At the r2SCAN level, S substituting for N (next to 2 Hf, 2 Ti and 2 Zr) in HfZr2TiN2 in Amm2 (1 in 8) shows an energy of substitution of 1.20 eV.
According to r2SCAN, a neutral vacant N site (VN) in cubic K2NaCoN6O12 in Fm-3 (periodic cell with 44 atoms) has a net spin magnetisation per cell of 1 μ_B and a maximum site-projected spin moment of 0.375 μ_B.
According to HSE06, the (10-11) facet of rhombohedral KRuO3 in R-3m (d_slab = 13.4 Å) (remark: doubtful: it includes the strain energy of another functional's geometry) has a surface formation energy of 0.19 J m-2.
According to PBEsol, the (100) facet of tetragonal CdHg4SSe4 in I-4m2 (d_slab = 4.3 Å) has an electron affinity (EA) of 4.24 eV.